LaPd3Au9 in C2/m by DFT-r2SCAN => reflectance at a wavelength of 450 nm 51 %, reflectance at a wavelength of 550 nm 56 %, reflectance at a wavelength of 633 nm 56 %, reflectance at a wavelength of 650 nm 56 %